Simulation summary

compound & functional & r(Mo···Cl) of the scissile bond in the transition structure [Å] & imaginary frequency of the transition state (magnitude, rigid slab) [cm^-1] & net charge on the adsorbate at the saddle point (Bader partitioning) [e] & zero-point vibrational energy correction to the forward reaction barrier [eV] \\
\hline
the reaction MoO2Cl* → MoO2* + Cl* on Mo(321) & rev-vdW-DF2 & 2.86 & 23 & -2.08 & -0.01 \\